Task: estimate the r2SCAN with spin–orbit coupling result for rhombohedral LaHf2Co9 in R-3m.
Answer: orbital moments (spins along c, La) -0.019 μB, orbital moments (spins along c, Hf) -0.045 μB, orbital moments (spins along a, La) -0.019 μB and orbital moments (spins along a, Hf) -0.041 μB

Task: estimate the r2SCAN with spin–orbit coupling result for FeCo5 in P-62m.
Answer: orbital moments (spins along c, Fe) 0.073 μB and orbital moments (spins along a, Fe) 0.069 μB

Q: What does r2SCAN with spin–orbit coupling give for YTiMnGe2 in I-4m2?
A: The orbital moments (spins along c, Ti) is -0.022 μB, the orbital moments (spins along c, Mn) is 0.016 μB, the orbital moments (spins along a, Ti) is -0.014 μB and the orbital moments (spins along a, Mn) is 0.013 μB.

Q: What does r2SCAN with spin–orbit coupling give for monoclinic CoNi3Zn in P21/m?
A: The orbital moments (spins along [1 0 0.44], Co) is 0.083 μB.

Q: What does r2SCAN with spin–orbit coupling give for tetragonal La3Fe2Ge2N3 in I4/mmm?
A: The orbital moments (spins along a, Fe) is 0.050 μB.

Q: What does r2SCAN with spin–orbit coupling give for MgVCo2 in P4/mmm?
A: The orbital moments (spins along a, Co) is 0.047 μB.

Q: What does r2SCAN with spin–orbit coupling give for orthorhombic YMg4Co in Pmma?
A: The orbital moments (spins along b, Y) is -0.011 μB.

Task: estimate the r2SCAN with spin–orbit coupling result for Sc2CoNiC in P4/mmm.
Answer: orbital moments (spins along a, C) 0.002 μB